DFT results

Compound & System & Method & Remark & E_B(O 1s) (adsorbate-free surface E_vac = 0, calibrated to one experimental line) [eV] & O 1s BE shift from the substrate signal [eV] \\
\hline
hydroxylated (0001) slab of wurtzite ZnO (bridging OH: 5.6 nm⁻²) & surface O atom (bonded to H and 2 Zn; donating an H bond to O; 0.1 Å above the adsorbate-free surface's top heavy atom) beside intact adsorbed H2O, adsorbed at a surface density of 0.92 × 10¹⁴ per cm² & HSE06 ΔSCF on r2SCAN+rVV10 geometries & the slab has an unscreened polarization field; the slab's own field lowers the top's lines by roughly 0.2 eV against the substrate's; a bond of the surface opens & 533.73 & 0.61 \\
aminated monoclinic HfO2(001), with 3.8 bridging NH2 and 3.8 bridging OH per nm² & surface O atom (bonded to H and 2 Hf; accepting an H bond from O; 0.3 Å below the adsorbate-free surface's top heavy atom) beside reacted Cl2 (split into Cl (on Hf) and Cl (on N)), coverage 0.95 per nm² & PBEsol ΔSCF on r2SCAN+rVV10 geometries & its lab check passed, but had no case like this; the surface is metastable, as it has a lower form; other products may be lower & 536.48 & 1.66 \\